Simulation summary

low-density a-InGaZnO4 (ρ = 5.53 g/cm³), interstitial H (charge +1)
functional: r²SCAN
remark: not checked against measurements; a learned potential made the glass; without the cell's charged background, about 0.2 eV higher per unit of positive charge; with the core hole its sign may differ; some sites aren't minima in HSE06; some sites include a lasting rearrangement of the glass
initial-state O 1s binding energy shift (averaged over non-hydroxyl O within 4 Å of the defect, relative to the same atoms in the defect-free structure, mean of 32 sites): 0.09 eV
initial-state O 1s ⟨EB(with defect) − EB(without defect)⟩ over the same non-OH O atoms within 4 Å of the defect (minimum of 32 sites): -0.15 eV
initial-state O 1s core-electron binding energy shift (ΔCEBE) from the same atoms in the defect-free host, averaged over non-hydroxyl O within 4 Å of the defect, maximum of 32 sites sampled: 0.21 eV

cubic yttrium oxide [Ia-3, #206], Nb on the Y site, lattice site of multiplicity 8 and Wyckoff letter a, bonded to 6 O, bond lengths averaging 2.28 Å
functional: r²SCAN with HSE06 band edges
remark: less sure for a partly filled d or f shell; the host's gap may be too narrow
E(+2/+1) - E_VBM: 3.69 eV
E_CBM - E(+2/+1): 1.96 eV
E(+1/0) - E_VBM: 4.53 eV
E_CBM - E(+1/0): 1.13 eV
E(0/-1) - E_VBM: 5.01 eV
E_CBM - E(0/-1): 0.64 eV

amorphous In-Ga-Zn oxide (In:Ga:Zn = 5:1:6), O atom (bonded to 1 In, 2 Ga and 1 Zn; 2.87 Å from the defect) at an O vacancy holding one H (charge +1; as H on metal; the missing O was bonded to 1 In, 1 Ga and 1 Zn; nearest metals Ga at 1.8 Å, Zn at 2.0 Å, In at 2.5 Å, Zn at 3.3 Å and In at 3.8 Å)
functional: r²SCAN
remark: not checked against measurements; a learned potential made the glass; without the cell's charged background, about 0.2 eV higher per unit of positive charge; with the core hole its sign may differ
O 1s binding energy shift in the initial-state approximation, relative to the O mean in the pristine film: 0.83 eV
initial-state chemical shift of the O 1s XPS binding energy from the same atom's defect-free value: 0.03 eV

α-cristobalite SiO2(101) surface with 4.9 single silanol groups per nm², adsorbed product of the step O-TaCl4* + H2O → O-TaCl3(OH)* + HCl (earlier: TaCl5 binds at O-H and loses Cl as HCl), surface coverage 0.61 nm⁻²
functional: r²SCAN on r²SCAN+rVV10 geometries
remark: the product may have lower forms
adsorption-induced vacuum level shift ΔE_vac (relative to the surface without adsorbate): 0.16 eV

reaction Mo((CH3)3CN)2(N(CH3)2)N* → Mo((CH3)3CN)2(N(CH3)2)* + N* on Mo/N-terminated β-Mo2N(001)
functional: harmonic transition-state theory on rev-vdW-DF2
remark: this method missed its lab check on barriers; the program warned about an electronic state
log10 of the forward rate coefficient in s⁻¹ at 200 °C: 2.4
log10 of the forward rate coefficient in s⁻¹ at 300 °C: 4.3
log10 of the forward rate coefficient in s⁻¹ at 400 °C: 5.6
log10 of the reverse rate constant in s⁻¹ at 300 °C, per site at unit coverages: 2.4

gas-phase reaction ZnH(iPr) → ZnH2 + propene
functional: transition-state theory on ωB97M-V//PBE0-D3(BJ)
remark: not checked against measurements
log10[k∞(200 °C)/s⁻¹]: -7.3
log10[k∞(300 °C)/s⁻¹]: -3.7
log10[k∞(400 °C)/s⁻¹]: -1.1

Hhfac adsorbed on Ru(0001), Hhfac: hexafluoroacetylacetone (enol)
functional: detailed balance with unit sticking on r²SCAN+rVV10//rev-vdW-DF2
remark: the same calculation in rev-vdW-DF2 missed its lab check on binding energies
base-10 logarithm of the desorption rate constant in s⁻¹ at 200 °C: -10.9
base-10 logarithm of the desorption rate constant in s⁻¹ at 300 °C: -5.6
base-10 logarithm of the desorption rate constant in s⁻¹ at 400 °C: -2.0

La-substituted wurtzite GaN (8.33% cation-site substitution), (0001) epitaxial film, 0% biaxial strain, alloy modeled by one Ga44La4N48 SQS, polarization reversal of 48 formula units along the lowest path found without constraints
functional: r²SCAN+rVV10
remark: not checked against measurements
polarization switching barrier: 88.3 meV per formula unit

SiO2 on (111)-oriented Si, Si atom (bonded to 1 H at 1.52 Å, 1 O at 1.69 Å and 3 Si at 2.36 to 2.49 Å; bonded to the added H; 0.4 Å into the Si from the interface) at interstitial H (charge -1; 0.6 Å into the amorphous SiO2 from the interface) in a stack
functional: PBEsol ΔSCF on HSE06 geometries
remark: atoms' shifts narrowly missed their lab check; one small model of the interface; a lower structure may be missing; the frozen core made Si's shifts 12% too large in test molecules
Si 2p core-level shift relative to the same atom in the defect-free structure: -0.80 eV
initial-state contribution to the Si 2p core-level shift relative to the same atom without the defect: -0.84 eV
final-state contribution to the Si 2p core-level shift relative to the same atom without the defect: 0.04 eV

diamond-cubic germanium, Ni_i diffusion, path: the lowest for long-range travel, charge 0
functional: HSE06
remark: an unconfirmed saddle; the same calculation in r2SCAN missed its lab check
pressure derivative of the migration barrier, dE_m/dP: -2.4 Å³
minimum ∂Em/∂ε_biax over orientations, (001) plane, tensile strain positive: 11 meV/%
highest slope of migration energy vs. tensile biaxial strain in the (001) plane among hop orientations: 21 meV/%
minimum strain derivative of the migration barrier over orientations, uniaxial stress along [110] (tensile strain positive): 0 meV/%
maximum strain derivative of the migration barrier over orientations, uniaxial stress along [110] (tensile strain positive): 20 meV/%

dinickel silicide [Pnma, #62], off-center H on the Ni site, Ni 4c site with nearest-neighbor Si at 2.29 Å
functional: r²SCAN
remark: not checked against measurements
ΔEf relative to the most stable H site (Ni-rich limit set by E_f = 0 for a native defect): 1.58 eV
ΔEf relative to the most stable H site (Si-rich limit set by E_f = 0 for a native defect): 0.06 eV
ΔEf relative to the most stable H site (midpoint chemical potentials): 0.29 eV

reaction Ir(MeCp)(chd)* + H* → Ir(chd)* + MeCpH* on Ir(211), MeCpH: 1-methylcyclopentadiene, chd: 1,3-cyclohexadiene
functional: harmonic transition-state theory on optB88-vdW//rev-vdW-DF2
remark: the same calculation in rev-vdW-DF2 missed its lab check on barriers; the saddle is only one stage's, and another may be higher; DFT didn't follow the whole path
log10 of the forward rate constant in site⁻¹ s⁻¹ at 200 °C and unit coverages: -11.4
log10 of the forward rate constant in site⁻¹ s⁻¹ at 300 °C and unit coverages: -7.2
log10 of the forward rate constant in site⁻¹ s⁻¹ at 400 °C and unit coverages: -4.3
log10 of the reverse rate constant in s⁻¹ at 300 °C, per site at unit coverages: -16.2

Ti-terminated C49 TiSi2(010) / 8 F atoms per nm² / Si2-terminated C49 TiSi2(010) junction, stacking from bottom to top, close-packed rows parallel
functional: r²SCAN
remark: an idealized interface
areal Bader charge density of the F: -6.1 e/nm²

Si(001)-(2×1):H surface, apart from the reacting sites, reaction SiH2Cl2(g) → SiHCl2* + H* (dissociative adsorption) at the two atoms of one dimer (bare Ge and bare Ge), periodic surface cell, 2.36 nm²
functional: r²SCAN+rVV10
Si-Ge bond length of the newly formed bond in the product: 2.36 angstrom
H-Ge bond length of the newly formed bond in the product: 1.53 angstrom

bare Co(0001), surface Co atom (bonded to 9 Co, and to Ga of the adsorbate; level with the adsorbate-free surface's top heavy atom; one of 3 alike) beside reacted GaEt3 (split into C4H10Ga (on Co) and C2H5 (on Co)), coverage 1.19 per nm²
functional: r²SCAN+rVV10
remark: other products may be lower
smallest bonded Co–Co distance: 2.39 angstrom
longest Co–Co bond length: 2.47 angstrom
distance from surface Co to the bonded Ga atom of the adsorbate: 2.68 angstrom

the reaction Al(CH3)2BrCl* → Al(CH3)2Cl* + Br* on Al/Sc-terminated Al3Sc(111)
functional: r²SCAN+rVV10//rev-vdW-DF2
remark: the same calculation in rev-vdW-DF2 missed its lab check
energy barrier for the surface reaction from the adsorbed initial state: 0.09 eV

the gas-phase dissociation SnMe3(vinyl) → SnMe3 + C2H3
functional: r²SCAN-D4//ωB97X-D3(BJ)
remark: not checked against measurements
bond dissociation energy (BDE) at 0 K: 3.01 eV

AuAl [P2_1/m, #11], cell_angle_beta 92
functional: PBEsol + defect scattering theory
remark: not checked against measurements; this defect holds the excess only above a site fraction of about 8e-07 at 400 °C
specific residual resistivity of excess Au accommodated as Au_Al antisites on 2e sites with nearest-neighbour Au at 2.61 Å (dilute limit): 7.90 uOhm cm

β-Si3N4 [P63/m], interstitial As
functional: DD-RSH-CAM
remark: a lower state may be missing; a further charge may be stable; the carriers may be the host's own; a charge may not be stable; this method missed its lab check
highest stable charge q: 3 e

O vacancy near the o-Hf0.5Zr0.5O2(100)/a-SiO2 interface, 4.4 Å deep in the a-SiO2 layer measured from interface 1, bonded to 2 Si
functional: r²SCAN
remark: one site in one model; a metastable level in HSE06; the same calculation in HSE06 missed its lab check
(+1/0) charge transition level above the VBM of orthorhombic Hf0.5Zr0.5O2: 3.43 eV

perovskite SrTiO3 with 1 Ca substituting for Ti and 1 O vacancy per 8 formula units, most stable configuration found, fully relaxed, P1 symmetry, pseudocubic a ≤ b ≤ c
functional: LDA
remark: not checked against measurements; the cell is polar, so this may be a frozen ferroelectric's response; omits the quantum motion that keeps real SrTiO3 non-polar; includes local shifts around the defects
P_ionic from formal oxidation states: 9.8 μC/cm2

freestanding ZrO2 membrane with (001) faces and 6 cation layers, derived from the polar oIII polymorph (Pca2_1), bulk P ∥ c, 1 HCl/face taken up in a 27 Å² cell, P+ and P− faces as cut
functional: HSE06 on r²SCAN+rVV10 geometries
remark: not checked against measurements; the film left that phase as it relaxed, and what it became depends on the search
surface excess energy per unit area relative to the parent crystal and gaseous HCl at 0 K, averaged over both sides: 0.537 J m⁻²
formation energy relative to monoclinic P21/c bulk and gas-phase HCl at 0 K: 211.8 meV per cation

cadmoselite (cadmium selenide), interstitial C atom, growth conditions chosen to minimise the dopant's formation energy, C chemical potential 0 eV referenced to the element
functional: r²SCAN+rVV10 with HSE06 band edges
remark: a lower state may be missing; not checked against measurements
ΔEf(q = +3) with the Fermi energy at the VBM: 3.82 eV
ΔEf(q = +2) with the Fermi energy at the VBM: 3.97 eV
ΔEf(q = +1) with the Fermi energy at the VBM: 4.29 eV
ΔEf(q = 0) with the Fermi energy at the VBM: 5.29 eV
ΔEf(q = -1) with the Fermi energy at the VBM: 7.14 eV
ΔEf(q = -2) with the Fermi energy at the VBM: 9.41 eV

clean Cu(111), reaction Mo(MeCp)(CO)2(NO) → O* + C8H7MoNO2* (Mo(MeCp)(CO)2(NO) = dicarbonyl(methylcyclopentadienyl)(nitrosyl)molybdenum), simulation cell cross-section 0.88 nm²
functional: r²SCAN+rVV10
remark: this method missed its lab check on barriers
barrier height measured from the adsorbed state: 0.71 eV
energy of the transition state with respect to the separated reactants: -0.57 eV

a 5-atom Co cluster on bare monoclinic HfO2(-111), unreacted with the surface
functional: r²SCAN+rVV10
remark: this method missed its lab check; the flat form isn't level
energy of the heaped or upright form less the flat-lying form: -0.02 eV

amorphous In-Ga-Zn oxide (In:Ga:Zn = 4:2:3), O atom (bonded to 3 In; 3.03 Å from the defect) at interstitial H (charge -1; as H on metal; nearest metals Zn at 1.6 Å, In at 2.1 Å, In at 2.9 Å, In at 3.0 Å and In at 3.1 Å)
functional: LAK on r²SCAN geometries
remark: such values missed their lab check; a learned potential made the glass; usually not the lowest form at this charge
C_Q (e²qQ/h) of ¹⁷O: 3.20 MHz

clean Mo(110), MoCl5 adsorbed on a full inhibitor layer of methanesulfonic acid (bound by MeSO3H → CH3SO3* + ½ H2; 5.9 per nm²), less one molecule per cell,, simulation cell cross-section 1.54 nm²
functional: transition-state theory on optB88-vdW//r²SCAN+rVV10
remark: not checked against measurements; each molecule is taken to wait as the bound ion; the adsorbed precursor is ionized, so this holds only at about one per cell; the reference layer relaxed to a lower form; with estimated vibrations
activation energy of non-dissociative desorption at 400 °C (Arrhenius): 2.54 eV
log10 of the first-order rate constant for molecular desorption in s⁻¹ at 250 °C: -7.7
log10 of the first-order rate constant for molecular desorption in s⁻¹ at 400 °C: -2.2
log10 of the first-order rate constant for molecular desorption in s⁻¹ at 550 °C: 1.3

gas-phase DI channel e⁻ + MoSF → 2e⁻ + MoF⁺ + S
functional: CCSD(T)//ωB97X-D3(BJ)
remark: not checked against measurements; some of this molecule's thresholds have a large triples correction
Eth (thermochemical, 0 K): 12.68 eV

PdAl(110) surface [P2_13, #198], outer planes as cut: Pd/Pd/AlPd/Al at depths of 0.0/0.3/1.0/1.7 Å
functional: RPBE//rev-vdW-DF2
remark: not checked against measurements
electron work function: 4.3 eV

gaseous GeCl3(OiPr), name: trichloro(isopropoxy)germane
functional: ωB97M-V//ωB97X-D3(BJ)
Cl 3p character of the excess-electron orbital in the relaxed anion: 47 %
Ge 4s character of the excess-electron orbital in the relaxed anion: 30 %
Ge 4p character of the excess-electron orbital in the relaxed anion: 14 %
√⟨r²⟩ of the excess-electron orbital at the anion's equilibrium structure: 2.2 angstrom

elementary step Ta(CH3)* + * → Ta(CH2)* + H* on Al3Ta(110) with Al termination
functional: optB88-vdW//rev-vdW-DF2
remark: this method puts whole depositions too far uphill
reaction energy with each species adsorbed separately: 0.36 eV

the aqueous cleavage of the Si-Si bond of SiH(SiH3)2-SiH3 (a cluster model of silicon) by water, 3 further explicit waters, in pure water, an alternative to the lowest path found, direct path with no adduct
functional: ωB97M-V/SMD//B3LYP-D4
remark: this method missed its lab check
effective activation Gibbs energy at 25 °C (maximum rise above the lowest preceding minimum, reactants included): 141.4 kJ/mol